{"compound": "NbW", "space_group": "Cmmm", "system": "V_{W}^{×} center, 32-atom cell, W-rich growth conditions", "method": "r²SCAN", "remark": "doubtful: it includes the strain energy of another functional's geometry", "formation enthalpy [eV]": 4.27}